Calculated properties

When Sr4WSnO8 (P4/mmm) (+3% uniaxial strain parallel to [100]) is calculated with EV93, the theoretical VBM–CBM gap is 0.00 eV.
We ran LDA (VWN) on UNTe (P4/nmm) and found that its theoretical VBM–CBM gap is 0.00 eV.